Calculated properties

At the rev-vdW-DF2 level, SiF adsorbed on W(110) shows a net Bader charge on the adsorbate of -0.32 e, a work function change on adsorption (one adsorbate per 1.14 nm²) of 0.29 eV and a highest harmonic wavenumber of the adsorbate of 854 cm-1. At the rev-vdW-DF2 level, CH$_3$C(CH$_3$)CHC(CH$_3$)CH$_3$ on Ru(10$\bar{1}$1) shows a net Bader charge on the adsorbate of -0.38 e, a work function change on adsorption (one adsorbate per 0.93 nm²) of -1.28 eV and a highest harmonic wavenumber of the adsorbate of 3000 cm-1. According to rev-vdW-DF2, CH$_3$C(O)O on Ni(111) has a net Bader charge on the adsorbate of -0.58 e, a work function change on adsorption (one adsorbate per 0.85 nm²) of -0.63 eV and a highest harmonic wavenumber of the adsorbate of 3072 cm-1. According to rev-vdW-DF2, PF$_2$O on Pt(111) has a net Bader charge on the adsorbate of -0.09 e, a work function change on adsorption (one adsorbate per 1.29 nm²) of 0.13 eV and a highest harmonic wavenumber of the adsorbate of 1016 cm-1. At the rev-vdW-DF2 level, Co(CH$_2$CHCH)(CO)$_3$ on Co(0001) shows a net Bader charge on the adsorbate of -1.57 e, a work function change on adsorption (one adsorbate per 1.33 nm²) of 0.02 eV and a highest harmonic wavenumber of the adsorbate of 3030 cm-1. According to r2SCAN+rVV10, BCl$_3$ on the unpassivated (10$\bar{1}$0) face of wurtzite ZnO (molecularly adsorbed at 0.75 per nm²) (remark: at best metastable, as a reacted form is lower in r2SCAN+rVV10) has a net Bader charge on the adsorbate of 0.12 e and a vacuum level shift on adsorption of 0.34 eV. According to r2SCAN+rVV10, atomic O on rutile TiO$_2$(110) with no coadsorbates (0.87 adsorbates per nm²) has a net Bader charge on the adsorbate of -0.55 e, a vacuum level shift on adsorption of 0.01 eV and a magnitude of the adsorbate's Hirshfeld spin moment of 0.00 μB. At the rev-vdW-DF2 level, Ta(CH$_3$CH(CH$_2$)CH$_3$)(CH$_3$)$_3$Cl on the Al termination of Al$_3$Ta(110) (remark: some starts fell apart, so it may be short-lived) shows a net Bader charge on the adsorbate of -1.80 e, a work function change on adsorption (one adsorbate per 1.4 nm²) of -0.30 eV and a highest harmonic wavenumber of the adsorbate of 3012 cm-1.